First-principles data

We ran r²SCAN on Si solute at the Σ13 (431)/[-111] symmetrical tilt grain boundary of fcc Cu (1 solute atom per 0.98 nm²) (remark: only its sign was checked against measurements) and found that its Rice-Wang change in the work of separation per solute atom (negative if embrittling) (solute at its most stable site on either fracture surface) is -0.12 eV and its change in the work of separation per area (solute at its most stable site on either fracture surface) is -0.02 J/m².